First-principles data

Within HSE, a Li_Mg-N_O pair in magnesia (MgO) (charge -1, spin 1/2, about C4v symmetry, nucleus: Mg with 5 O at 2.06 to 2.11 Å and 1 N at 2.14 Å, 2.14 Å from the atom with the most spin) (remark: the isotropic part lacks core polarization) is found to have a smallest-magnitude principal value of the ²⁵Mg hyperfine tensor of -8.88 MHz, a magnesium-25 hyperfine interaction along the principal axis of second-strongest coupling of -8.88 MHz and a largest-magnitude principal value of the ²⁵Mg hyperfine tensor of -16.1 MHz.
A Mg_B-H_i pair in boron nitride (BN) [#216] (charge -1, spin 1/2, about C3v symmetry, nucleus: Mg with 1 H at 1.67 Å and 4 N at 1.80 to 1.85 Å, part of the defect, 1.67 Å from the atom with the most spin) was studied in HSE (remark: this charge is never the stable one; the isotropic part lacks core polarization), where its smallest-magnitude principal value of the ²⁵Mg hyperfine tensor equals -0.49 MHz, its magnesium-25 hyperfine interaction along the principal axis of second-strongest coupling equals 4.23 MHz and its largest-magnitude principal value of the ²⁵Mg hyperfine tensor equals 4.23 MHz.
Within HSE, B on C's site next to Mg on C's site in C [Fd-3m] (charge 0, spin 1/2, about Cs symmetry, nucleus: Mg with 11 C at 1.87 to 2.59 Å and 1 B at 1.88 Å, part of the defect, 1.92 Å from the atom with the most spin) (remark: the isotropic part lacks core polarization) is found to have a smallest-magnitude principal value of the ²⁵Mg hyperfine tensor of 6.13 MHz, a magnesium-25 hyperfine interaction along the principal axis of second-strongest coupling of 23.1 MHz and a largest-magnitude principal value of the ²⁵Mg hyperfine tensor of 24.4 MHz.